First-principles data

## Al at the Σ7 (321)[-111] symmetric tilt grain boundary in bcc Mo, substituting for Mo, 1.08 solute atoms per nm²
PBEsol + Landauer transport results
remark: the same calculation in r2SCAN missed its lab check on pure metals' clean boundaries; may not be converged
specific resistance added to the clean boundary's: 0.099 fΩ m²
specific resistance: 0.838 fΩ m²
mean electron reflection probability: 50.8 %
Landauer conductance per area: 0.6063 ×10¹⁵ S/m²

## C at the (10-12)[1-210] symmetric tilt boundary in hexagonal close-packed Ru, interstitial impurity, 1.46 impurity atoms per nm²
LAK + Landauer transport results
remark: the same calculation in r2SCAN missed its lab check on pure metals' clean boundaries; may not be converged
specific resistance added to the clean boundary's: -0.024 fΩ m²
specific resistance: 0.526 fΩ m²
mean electron reflection probability: 47.9 %
Landauer conductance per area: 0.9107 ×10¹⁵ S/m²

## Mo substituting for Al at the Σ5 (310)[001] symmetric tilt grain boundary in CsCl-type RuAl, 3.55 solute atoms per nm²
LAK + Landauer transport results
remark: the same calculation in r2SCAN missed its lab check on pure metals' clean boundaries; the solute hardly binds there; the solute's site lies off the boundary plane; may not be converged
specific resistance added to the clean boundary's: 0.13 fΩ m²
specific resistance: 2.70 fΩ m²
mean electron reflection probability: 77.9 %
Landauer conductance per area: 0.2880 ×10¹⁵ S/m²

## interstitial C impurity at an asymmetric Σ27 grain boundary in fcc Cu, (1 -4 1)/(-11 -4 5), misorientation 35.4°, MLIP stability rank 22/65 (rank 1 most stable), solute coverage 1.23 atoms/nm²
LAK + Landauer transport results
remark: the same calculation in r2SCAN missed its lab check on pure metals' clean boundaries
specific resistance added to the clean boundary's: 0.121 fΩ m²
specific resistance: 0.292 fΩ m²
mean electron reflection probability: 24.8 %
Landauer conductance per area: 0.8488 ×10¹⁵ S/m²